Task: estimate the PBE+D3(BJ) result for ZnCdAs4 in F222.
Answer: volume 22.8 Å³/atom